Task: estimate the r2SCAN result for O at the Σ5 (210)[001] symmetric tilt grain boundary of Rh (fcc) (interstitial, 3.1 solute atoms per nm²).
Answer: minimum O-Rh internuclear distance 1.98 angstrom, Bader charge on the oxygen solute -0.88 e and expansion normal to the boundary relative to the clean boundary 0.14 angstrom